Relaxed structures from a DFT study of these cases:
- an O vacancy with added H near the interface of monoclinic HfO2(001) on amorphous SiO2
- an O vacancy near the interface of monoclinic HfO2(001) on amorphous SiO2

They can include metastable forms and reference structures, such as a clean host or a free molecule. Learned potentials proposed many of the starting structures, and made any amorphous part.

A periodic cell (HHf50O177Si39, net moment 1 μB), relaxed in r2SCAN:
267
Lattice="11.4649 0 0 0.1224 11.5557 0 0 0 26.6217" pbc="T T T"
O 0.533 4.086 0.048
O 10.494 1.84 0.097
O 2.885 8.649 0.092
O 7.941 8.844 0.108
O 3.452 11.326 0.085
O 1.178 6.737 0.205
O 6.156 4.17 0.295
O 2.784 2.302 0.51
O 9.651 5.303 0.529
O 0.592 9.319 0.515
O 7.454 0.255 0.627
Hf 5.68 11.409 0.691
O 5.463 7.018 0.756
Hf 3.552 6.788 0.954
Hf 10 9.025 0.975
Hf 0.783 2.243 1.215
Hf 7.764 4.5 1.234
Hf 9.129 0.794 1.4
Hf 4.735 3.2 1.382
Hf 2.416 10.108 1.549
Hf 0.142 5.591 1.581
O 3.62 4.904 1.747
Hf 6.833 7.993 1.675
O 1.198 0.323 1.769
O 8.313 2.695 1.798
O 5.867 9.734 1.889
O 10.641 7.364 1.997
O 5.486 1.457 2.363
O 10.142 10.7 2.399
O 0.927 3.782 2.538
O 7.761 6.174 2.459
O 3.304 8.367 2.567
O 10.823 1.76 2.733
O 8.625 8.681 2.72
O 6.306 4.033 2.817
O 1.694 6.287 2.814
O 3.876 10.982 2.768
O 3.562 2.867 3.232
O 10.348 5.133 3.236
O 8.159 0.573 3.29
O 1.265 9.752 3.275
O 5.904 7.593 3.498
Hf 0.227 0.018 3.649
Hf 7.159 2.31 3.684
Hf 2.637 4.632 3.693
Hf 9.511 6.986 3.709
Hf 4.853 9.364 3.746
Hf 3.994 1.066 4.026
Hf 10.876 3.366 4.149
Hf 1.792 7.946 4.129
Hf 8.683 10.312 4.096
Hf 6.336 5.699 4.17
O 1.955 0.806 4.398
O 8.87 3.069 4.486
O 4.338 5.406 4.471
O 6.67 10.047 4.453
O 11.245 7.579 4.556
O 5.888 1.327 5.037
O 10.568 10.564 5.044
O 1.331 3.651 5.095
O 8.24 5.942 5.111
O 3.671 8.262 5.16
O 11.166 1.483 5.327
O 4.39 10.74 5.345
O 6.617 3.796 5.383
O 2.084 6.097 5.41
O 8.966 8.4 5.369
O 3.618 2.057 5.907
O 1.387 8.984 5.924
O 8.301 11.292 5.936
O 10.52 4.387 5.963
O 5.977 6.602 6.052
Hf 1.612 1.755 6.274
Hf 8.499 4.07 6.341
Hf 10.87 8.642 6.337
Hf 6.299 10.973 6.297
Hf 3.948 6.373 6.375
Hf 9.925 0.431 6.704
Hf 5.34 2.762 6.717
Hf 3.132 9.668 6.744
Hf 0.797 5.083 6.779
Hf 7.721 7.358 6.784
O 2.158 11.46 7.028
O 8.957 2.232 7.088
O 4.392 4.547 7.134
O 6.731 9.133 7.096
O 11.337 6.877 7.219
O 10.91 10.292 7.646
O 6.24 1.06 7.663
O 1.684 3.369 7.703
O 8.6 5.668 7.76
O 4.029 7.971 7.768
O 0.126 1.313 7.93
O 4.809 10.539 7.935
O 7.039 3.645 7.998
O 2.473 5.937 8.038
O 9.372 8.215 8.028
O 8.866 0.107 8.53
O 2.042 9.325 8.518
O 4.319 2.451 8.552
O 11.2 4.742 8.613
O 6.687 7.048 8.684
Hf 7.937 1.897 8.896
Hf 5.688 8.822 8.942
Hf 1.122 11.143 8.865
Hf 3.358 4.231 8.974
Hf 10.258 6.538 9.059
Hf 4.759 0.619 9.295
Hf 0.208 2.922 9.348
Hf 7.126 5.222 9.435
Hf 9.402 9.847 9.354
Hf 2.518 7.57 9.457
O 2.754 0.286 9.647
O 7.416 9.55 9.722
O 9.663 2.547 9.756
O 5.12 4.908 9.87
O 0.554 7.122 9.913
O 11.291 10.154 10.201
O 6.651 0.855 10.273
O 2.075 3.19 10.295
O 8.989 5.425 10.385
O 4.457 7.748 10.4
O 0.503 1.014 10.523
O 5.158 10.246 10.521
O 7.354 3.321 10.563
O 2.859 5.619 10.639
O 9.72 7.94 10.727
O 4.391 1.612 11.099
O 2.126 8.841 11.118
O 8.987 10.967 11.145
O 11.306 3.903 11.23
Hf 2.366 1.239 11.495
Hf 9.268 3.648 11.543
O 6.743 6.124 11.52
Hf 4.741 5.94 11.634
Hf 7.076 10.446 11.617
Hf 0.139 8.243 11.722
Hf 10.792 11.505 11.793
Hf 6.229 2.171 11.852
Hf 3.862 9.49 11.907
Hf 1.594 4.599 12.037
H 9.831 1.771 12.265
O 2.981 11.157 12.346
Hf 8.445 7.022 12.372
O 7.548 8.753 12.378
O 5.112 3.838 12.556
O 1.49 6.861 12.575
O 11.015 9.818 12.716
O 2.6 2.894 12.825
O 7.224 0.588 12.935
O 7.908 2.879 13.016
O 4.024 7.738 13.008
O 9.377 4.957 13.059
O 5.445 10.489 13.099
O 0.597 0.691 13.182
O 10.513 7.077 13.189
O 3.338 5.405 13.275
O 4.832 1.581 13.64
Si 4.046 3.081 13.559
Si 2.745 6.893 13.596
O 0.494 4.766 13.655
Si 8.366 1.487 13.786
Si 10.608 5.578 13.935
Si 5.037 0.022 14.269
O 8.061 6.904 14.344
O 1.57 9.839 14.276
Si 0.783 11.299 14.485
O 3.832 3.482 15.066
O 2.305 7.418 15.067
O 3.888 11.031 15.059
O 10.764 11.009 15.113
O 8.086 1.726 15.392
O 6.106 0.188 15.457
O 10.412 5.378 15.534
Si 1.59 8.802 15.537
O 8.938 9.088 15.537
O 1.498 0.431 15.716
Si 8.196 7.644 15.752
O 11.509 8.617 15.954
Si 10.322 9.739 16.027
Si 6.794 1.363 16.323
Si 2.877 11.132 16.299
O 6.732 7.853 16.389
O 5.864 2.687 16.523
Si 4.501 3.569 16.52
O 2.414 9.611 16.691
O 4.713 5.146 16.776
O 8.988 6.869 16.968
Si 10.227 5.841 17.071
O 3.415 0.34 17.547
O 3.394 3 17.543
O 10.174 10.255 17.536
O 0.107 6.577 17.591
O 4.54 7.702 17.647
O 7.12 0.772 17.792
Si 6.054 8.3 17.768
Si 4.16 6.146 17.929
O 6.273 9.886 17.88
O 2.581 5.998 18.116
O 9.99 4.668 18.209
Si 3.026 1.679 18.383
O 1.454 1.624 18.715
Si 1.169 6.366 18.782
Si 6.97 11.046 18.768
Si 10.006 10.543 19.102
O 6.641 7.669 19.158
O 4.938 5.658 19.261
O 8.41 10.641 19.413
O 10.672 0.344 19.469
O 1.315 7.712 19.646
O 3.951 1.721 19.69
Si 10.686 4.366 19.677
O 0.634 5.161 19.717
Si 0.324 1.435 19.863
O 5.88 11.321 19.929
O 10.977 2.815 19.975
Si 6.122 6.421 20.045
O 10.708 9.353 19.955
O 7.361 5.438 20.315
Si 0.702 8.908 20.514
O 1.776 10.134 20.471
Si 4.776 0.779 20.705
O 9.78 4.862 20.925
O 1.112 1 21.234
O 5.809 1.715 21.51
Si 8.312 5.007 21.55
O 5.465 6.828 21.481
O 3.622 0.018 21.587
Si 2.145 11.247 21.609
O 5.213 4.2 21.987
O 7.739 3.584 22.14
O 0.543 8.46 22.067
Si 6.234 3 22.368
Si 5.029 5.707 22.567
O 8.282 6.183 22.691
O 1.678 10.609 23.046
O 3.537 5.839 23.108
Si 0.726 9.319 23.423
O 6.06 2.478 23.901
O 5.992 5.834 23.862
Si 7.388 6.603 23.996
O 10.749 9.784 23.963
O 10.136 0.69 24.321
O 7.115 8.169 24.256
O 11.235 2.983 24.41
O 1.707 4.681 24.36
O 8.264 10.426 24.503
O 3.533 1.434 24.585
Si 3.216 5.18 24.563
O 1.333 8.396 24.601
O 10.706 5.502 24.753
Si 9.797 10.763 24.804
Si 4.81 2.434 24.901
O 4.139 3.893 24.936
Si 0.329 4.358 25.06
Si 11.093 1.608 25.199
O 8.142 6.025 25.317
Si 7.266 9.416 25.298
O 1.129 1.069 25.665
O 3.451 6.227 25.713
O 5.933 10.197 25.724
Si 9.688 6.218 25.778
Si 2.762 1.096 25.974
O 10.142 7.728 26.005
Si 1.384 8.221 26.199
O 5.221 1.833 26.371
O 9.972 10.771 26.422

A periodic cell (HHf50O177Si39, charge +2, net moment 1 μB), relaxed in r2SCAN:
267
Lattice="11.4649 0 0 0.1224 11.5557 0 0 0 26.6217" pbc="T T T"
O 10.514 1.834 0.109
O 0.536 4.076 0.06
O 2.922 8.634 0.096
O 7.975 8.835 0.094
O 3.475 11.327 0.081
O 1.204 6.731 0.235
O 6.218 4.151 0.302
O 2.827 2.303 0.511
O 9.675 5.322 0.505
O 0.635 9.318 0.518
O 7.492 0.276 0.605
Hf 5.727 11.409 0.643
O 5.505 7.018 0.755
Hf 3.595 6.785 0.968
Hf 10.041 9.022 0.964
Hf 0.818 2.246 1.205
Hf 7.82 4.503 1.238
Hf 4.775 3.191 1.348
Hf 9.166 0.788 1.387
Hf 2.457 10.111 1.532
Hf 0.168 5.586 1.571
Hf 6.875 8.002 1.655
O 1.234 0.321 1.768
O 8.374 2.705 1.833
O 3.681 4.902 1.769
O 5.916 9.75 1.891
O 10.684 7.365 2.013
O 5.532 1.473 2.358
O 10.186 10.708 2.41
O 0.969 3.789 2.542
O 7.803 6.188 2.458
O 3.348 8.381 2.574
O 10.87 1.766 2.745
O 8.667 8.689 2.725
O 6.363 4.044 2.831
O 1.736 6.288 2.817
O 3.91 10.989 2.773
O 3.602 2.866 3.226
O 10.355 5.118 3.223
O 8.177 0.565 3.27
O 1.303 9.754 3.274
O 5.944 7.603 3.489
Hf 0.279 0.021 3.635
Hf 7.215 2.315 3.67
Hf 2.694 4.635 3.67
Hf 9.556 6.99 3.699
Hf 4.907 9.376 3.724
Hf 4.049 1.076 4.002
Hf 10.925 3.373 4.136
Hf 6.386 5.716 4.147
Hf 1.835 7.951 4.105
Hf 8.745 10.327 4.078
O 2.007 0.826 4.396
O 4.387 5.422 4.476
O 6.732 10.042 4.476
O 8.929 3.014 4.559
O 11.292 7.57 4.578
O 5.936 1.344 5.045
O 10.617 10.57 5.046
O 1.371 3.66 5.097
O 8.281 5.954 5.11
O 3.715 8.273 5.152
O 11.221 1.492 5.346
O 4.448 10.748 5.346
O 6.68 3.819 5.4
O 2.127 6.107 5.415
O 9.022 8.422 5.389
O 3.676 2.082 5.91
O 10.571 4.455 5.939
O 1.444 8.999 5.921
O 8.362 11.386 5.912
O 6.024 6.655 6.04
Hf 1.676 1.779 6.242
Hf 8.567 4.095 6.337
Hf 3.999 6.412 6.342
Hf 10.934 8.671 6.323
Hf 6.371 11.003 6.268
Hf 9.989 0.444 6.7
Hf 5.402 2.792 6.694
Hf 3.188 9.684 6.708
Hf 0.844 5.105 6.752
Hf 7.759 7.394 6.759
O 2.201 11.471 7.004
O 4.453 4.583 7.119
O 6.83 9.197 7.139
O 9.167 2.328 7.266
O 11.425 6.918 7.276
O 10.971 10.325 7.622
O 6.349 1.106 7.682
O 1.727 3.407 7.701
O 8.641 5.721 7.742
O 4.075 8.011 7.761
O 4.882 10.583 7.927
O 0.192 1.332 7.962
O 7.122 3.66 8.004
O 2.516 5.976 8.039
O 9.428 8.234 8.079
O 8.865 0.092 8.521
O 2.088 9.35 8.525
O 4.403 2.497 8.552
O 11.182 4.73 8.612
O 6.715 7.101 8.663
Hf 1.221 11.171 8.826
Hf 8.025 1.911 8.927
Hf 3.443 4.291 8.932
Hf 5.716 8.864 8.932
Hf 10.354 6.59 9.058
Hf 4.89 0.656 9.24
Hf 0.296 2.936 9.315
Hf 7.194 5.282 9.359
Hf 2.561 7.59 9.448
Hf 9.377 9.85 9.361
O 2.875 0.361 9.567
O 5.202 4.995 9.825
O 7.415 9.548 9.824
O 0.591 7.138 10.037
O 11.238 10.377 10.13
O 9.755 2.167 10.209
O 2.123 3.269 10.248
O 6.743 0.902 10.309
O 9.058 5.486 10.317
O 4.47 7.825 10.389
O 0.681 1.134 10.54
O 7.454 3.422 10.551
O 2.941 5.662 10.613
O 5.146 10.31 10.56
O 9.81 8.054 10.87
O 4.538 1.67 11.062
O 2.114 8.874 11.12
O 11.342 3.935 11.191
O 8.952 11.012 11.187
Hf 2.58 1.342 11.363
Hf 10.585 0.235 11.487
Hf 9.336 3.856 11.486
O 6.847 6.261 11.508
Hf 4.85 6.026 11.57
Hf 7.026 10.498 11.673
Hf 6.331 2.254 11.854
Hf 0.245 8.267 11.855
Hf 3.806 9.586 11.936
Hf 1.64 4.65 11.976
O 2.74 11.216 12.29
O 5.267 3.987 12.471
Hf 8.455 7.163 12.496
O 7.533 8.88 12.547
O 1.578 6.787 12.562
O 11.229 10.179 12.589
O 2.699 2.975 12.752
O 8.286 2.712 12.903
O 7.158 0.599 13.023
O 4.036 7.758 12.975
O 9.416 5.085 13.053
O 5.254 10.658 13.139
O 3.46 5.347 13.225
O 10.604 7.176 13.334
O 0.01 0.762 13.382
Si 4.117 3.37 13.511
O 5.002 1.86 13.57
O 0.505 4.747 13.6
Si 2.841 6.824 13.589
Si 8.309 1.406 13.906
H 0.193 1.494 13.985
Si 10.674 5.619 13.983
O 1.345 9.275 14.009
Si 0.316 10.683 14.136
Si 4.92 0.304 14.227
O 8.026 6.896 14.408
O 3.437 0.282 14.81
O 3.872 3.597 15.05
O 10.415 10.296 14.951
O 2.408 7.169 15.098
O 7.913 1.771 15.428
O 1.146 11.413 15.4
O 5.894 0.243 15.503
Si 1.759 8.615 15.473
O 10.509 5.364 15.564
Si 8.088 7.257 15.976
Si 2.642 11.197 15.964
O 2.879 9.59 16.1
O 9.173 8.428 16.231
O 0.4 8.578 16.322
Si 10.436 9.393 16.301
Si 6.632 1.376 16.401
O 6.632 7.713 16.461
O 5.733 2.698 16.648
Si 4.368 3.58 16.581
O 4.567 5.133 16.93
O 8.548 6.056 16.985
Si 10.063 5.513 17.134
O 2.859 0.314 17.363
O 3.176 2.94 17.452
O 4.36 7.721 17.616
O 10.348 10.328 17.593
O 7.039 0.728 17.806
O 11.128 6.539 17.805
Si 5.886 8.279 17.768
O 6.172 9.862 17.807
O 2.308 6.068 17.97
Si 3.913 6.195 17.973
O 10.086 4.232 18.152
Si 2.778 1.625 18.304
Si 6.91 10.963 18.745
O 1.266 1.72 18.825
Si 0.939 6.335 18.793
O 6.425 7.7 19.19
Si 9.982 10.525 19.154
O 8.366 10.532 19.313
O 4.588 5.804 19.389
O 3.869 1.486 19.465
O 10.552 0.343 19.623
Si 10.642 4.232 19.715
O 0.575 5.06 19.72
O 1.178 7.658 19.661
O 5.873 11.228 19.949
Si 0.226 1.406 20.032
O 10.633 9.329 20.028
Si 5.901 6.459 20.081
O 7.125 5.428 20.247
O 10.895 2.769 20.312
O 1.725 10.068 20.491
Si 4.707 0.714 20.607
Si 0.628 8.861 20.558
O 9.607 4.93 20.737
O 1.087 0.917 21.324
O 5.659 1.786 21.335
Si 8.162 5.013 21.421
O 5.391 6.878 21.565
Si 2.137 11.166 21.63
O 3.721 11.531 21.552
O 7.651 3.566 22.009
O 5.137 4.234 22.014
O 0.507 8.4 22.107
Si 6.148 2.993 22.267
Si 4.987 5.729 22.628
O 8.19 6.165 22.588
O 1.727 10.518 23.076
O 3.502 5.854 23.183
Si 0.745 9.257 23.451
O 6.027 2.396 23.784
O 5.979 5.837 23.905
Si 7.389 6.591 23.945
O 10.789 9.756 24.015
O 7.144 8.161 24.228
O 10.167 0.672 24.324
O 11.184 2.992 24.423
O 1.756 4.546 24.398
O 8.297 10.42 24.504
O 3.536 1.42 24.571
Si 3.234 5.124 24.605
O 1.358 8.325 24.616
O 10.792 5.539 24.748
Si 9.828 10.751 24.813
Si 4.836 2.395 24.853
O 4.212 3.871 24.955
Si 0.344 4.339 25.062
Si 11.099 1.609 25.201
O 8.207 6.023 25.233
Si 7.3 9.396 25.272
O 1.146 1.105 25.682
Si 9.728 6.229 25.743
O 5.967 10.176 25.715
O 3.448 6.156 25.773
Si 2.784 1.099 25.967
O 10.18 7.734 26.014
Si 1.418 8.203 26.21
O 5.266 1.811 26.331
O 9.995 10.773 26.438

A periodic cell (HHf50O177Si39, charge +2, net moment 1 μB), relaxed in r2SCAN:
267
Lattice="11.4649 0 0 0.1224 11.5557 0 0 0 26.6217" pbc="T T T"
O 0.537 4.087 0.041
O 10.516 1.845 0.094
O 2.864 8.657 0.097
O 7.95 8.843 0.12
O 3.435 11.322 0.053
O 1.172 6.747 0.213
O 6.185 4.173 0.279
O 2.779 2.286 0.491
O 9.659 5.296 0.516
O 0.565 9.34 0.478
O 7.38 0.338 0.656
O 5.444 7.028 0.748
Hf 5.484 11.402 0.803
Hf 3.532 6.784 0.942
Hf 9.994 8.997 0.978
Hf 0.809 2.248 1.196
Hf 7.793 4.48 1.219
Hf 9.231 0.786 1.425
Hf 4.753 3.218 1.352
Hf 2.374 10.095 1.542
Hf 0.147 5.579 1.569
O 3.625 4.895 1.732
Hf 6.84 7.956 1.664
O 1.19 0.317 1.764
O 8.306 2.64 1.761
O 5.9 9.71 1.894
O 10.649 7.353 1.995
O 5.522 1.436 2.328
O 7.764 6.152 2.443
O 10.171 10.68 2.411
O 0.935 3.76 2.538
O 3.301 8.378 2.567
O 10.802 1.737 2.714
O 8.635 8.664 2.718
O 3.939 11.004 2.656
O 6.326 4.004 2.802
O 1.709 6.27 2.805
O 8.156 0.54 3.248
O 3.599 2.852 3.212
O 10.345 5.11 3.215
O 1.276 9.747 3.279
O 5.911 7.575 3.491
Hf 0.238 0.007 3.661
Hf 7.175 2.288 3.677
Hf 2.652 4.617 3.683
Hf 9.521 6.97 3.705
Hf 4.867 9.339 3.726
Hf 4 1.058 4.02
Hf 10.888 3.357 4.145
Hf 1.803 7.923 4.129
Hf 8.691 10.292 4.097
Hf 6.345 5.677 4.158
O 1.976 0.791 4.382
O 8.884 3.028 4.484
O 4.348 5.385 4.463
O 6.68 10.026 4.453
O 11.254 7.565 4.551
O 5.892 1.316 5.016
O 10.575 10.553 5.049
O 1.344 3.635 5.089
O 8.246 5.93 5.092
O 3.683 8.244 5.151
O 11.184 1.468 5.318
O 4.386 10.729 5.302
O 6.634 3.781 5.372
O 2.091 6.08 5.402
O 8.976 8.394 5.359
O 3.629 2.045 5.896
O 10.528 4.392 5.933
O 1.397 8.967 5.92
O 8.306 11.32 5.913
O 5.984 6.593 6.037
Hf 1.625 1.746 6.272
Hf 8.511 4.066 6.333
Hf 10.88 8.637 6.328
Hf 6.305 10.972 6.277
Hf 3.957 6.363 6.367
Hf 9.933 0.423 6.708
Hf 5.35 2.761 6.711
Hf 3.141 9.655 6.73
Hf 0.804 5.063 6.774
Hf 7.719 7.36 6.762
O 2.158 11.444 7.01
O 9.02 2.254 7.139
O 4.403 4.541 7.131
O 6.75 9.146 7.093
O 11.348 6.864 7.212
O 10.919 10.288 7.643
O 6.257 1.059 7.657
O 1.687 3.356 7.701
O 8.594 5.674 7.73
O 4.041 7.961 7.759
O 0.135 1.3 7.933
O 4.815 10.541 7.909
O 7.052 3.637 7.98
O 2.475 5.921 8.031
O 9.381 8.218 8.013
O 8.856 0.087 8.521
O 4.334 2.453 8.545
O 2.063 9.316 8.517
O 11.158 4.695 8.597
O 6.685 7.062 8.659
Hf 7.953 1.889 8.904
Hf 5.693 8.829 8.931
Hf 1.143 11.129 8.852
Hf 3.356 4.224 8.972
Hf 10.267 6.541 9.022
Hf 4.776 0.615 9.273
Hf 9.4 9.831 9.35
Hf 0.206 2.89 9.352
Hf 7.089 5.231 9.39
Hf 2.535 7.552 9.448
O 2.772 0.311 9.607
O 7.425 9.547 9.741
O 9.672 2.42 9.905
O 5.112 4.926 9.854
O 0.567 7.066 9.9
O 11.31 10.107 10.182
O 6.674 0.853 10.278
O 2.055 3.186 10.287
O 8.966 5.447 10.325
O 4.467 7.754 10.389
O 0.521 0.976 10.533
O 7.327 3.359 10.534
O 5.157 10.252 10.509
O 2.868 5.607 10.648
O 9.728 7.919 10.711
O 4.417 1.616 11.078
O 2.123 8.78 11.123
O 11.291 3.889 11.232
O 9.01 10.999 11.178
Hf 9.265 3.801 11.448
Hf 2.391 1.243 11.468
O 6.753 6.14 11.518
Hf 4.751 5.945 11.641
Hf 7.066 10.455 11.62
Hf 0.155 8.139 11.71
Hf 6.234 2.177 11.829
Hf 10.862 11.353 11.782
Hf 3.861 9.474 11.896
Hf 1.602 4.59 12.061
O 2.929 11.131 12.286
Hf 8.424 7.054 12.423
O 7.561 8.793 12.412
O 5.156 3.844 12.564
O 1.5 6.8 12.6
O 11.049 9.715 12.712
O 8.155 2.714 12.844
O 2.629 2.892 12.807
O 7.164 0.56 12.986
O 4.033 7.705 12.982
O 9.327 4.968 13.068
O 5.404 10.487 13.089
O 0.535 0.679 13.197
O 10.51 7.044 13.189
O 3.355 5.377 13.292
H 9.633 0.827 13.575
O 4.859 1.598 13.612
Si 4.066 3.096 13.565
O 0.45 4.717 13.642
Si 2.766 6.87 13.615
Si 8.306 1.418 13.807
Si 10.582 5.551 13.956
Si 5.035 0.037 14.262
O 1.577 9.867 14.291
O 8.045 6.909 14.366
Si 0.779 11.313 14.526
O 3.854 11.114 15.033
O 3.829 3.46 15.075
O 2.337 7.44 15.064
O 10.762 10.981 15.126
O 8.061 1.725 15.369
O 6.093 0.192 15.463
O 10.397 5.359 15.548
Si 1.62 8.824 15.55
O 8.965 9.061 15.548
O 1.478 0.461 15.747
Si 8.193 7.639 15.789
O 11.546 8.614 15.976
Si 10.341 9.714 16.058
Si 6.769 1.369 16.34
Si 2.881 11.175 16.311
O 6.731 7.868 16.405
O 5.868 2.709 16.515
Si 4.497 3.588 16.533
O 2.452 9.641 16.689
O 4.695 5.171 16.756
O 8.979 6.845 16.986
Si 10.223 5.822 17.098
O 3.43 0.38 17.551
O 3.404 3.029 17.569
O 0.104 6.562 17.598
O 10.178 10.245 17.554
O 4.536 7.72 17.653
O 7.121 0.785 17.794
Si 6.046 8.321 17.785
Si 4.159 6.163 17.932
O 6.271 9.907 17.88
O 2.582 6.018 18.13
O 9.986 4.653 18.233
Si 3.032 1.707 18.41
O 1.461 1.644 18.738
Si 1.164 6.366 18.797
Si 6.968 11.058 18.779
Si 10.005 10.555 19.117
O 4.959 5.661 19.245
O 6.637 7.693 19.172
O 8.409 10.662 19.419
O 10.68 0.353 19.467
O 3.96 1.741 19.714
Si 10.689 4.366 19.704
O 0.64 5.154 19.728
O 1.288 7.71 19.668
Si 0.326 1.443 19.881
O 5.878 11.333 19.934
O 10.973 2.817 20.012
Si 6.127 6.433 20.045
O 10.694 9.366 19.976
O 7.37 5.459 20.326
Si 0.684 8.914 20.53
O 1.775 10.126 20.493
Si 4.78 0.788 20.722
O 9.788 4.884 20.951
O 1.109 0.996 21.251
O 5.822 1.708 21.536
O 5.455 6.826 21.481
O 3.625 0.022 21.599
Si 8.316 5.031 21.562
Si 2.149 11.248 21.618
O 5.211 4.192 21.99
O 0.497 8.485 22.089
O 7.745 3.608 22.158
Si 6.247 3.005 22.373
Si 5.024 5.7 22.557
O 8.271 6.211 22.709
O 3.533 5.825 23.108
O 1.684 10.617 23.066
Si 0.732 9.332 23.437
O 6.077 2.495 23.918
O 5.977 5.828 23.867
Si 7.361 6.611 24.004
O 10.788 9.806 24.072
O 10.102 0.708 24.338
O 7.044 8.172 24.303
O 11.22 2.997 24.399
O 1.715 4.663 24.361
O 8.262 10.402 24.492
O 3.545 1.438 24.561
Si 3.221 5.173 24.56
O 1.347 8.375 24.588
O 10.712 5.515 24.746
Si 9.776 10.785 24.819
Si 4.82 2.437 24.899
O 4.14 3.893 24.98
Si 0.329 4.366 25.045
Si 11.092 1.623 25.179
O 8.131 6.046 25.329
Si 7.269 9.418 25.317
O 1.124 1.066 25.634
O 3.435 6.23 25.71
Si 9.684 6.217 25.764
O 6.003 10.287 25.818
Si 2.753 1.102 25.93
O 10.142 7.726 26.01
Si 1.37 8.221 26.18
O 5.203 1.827 26.381
O 9.849 10.827 26.469
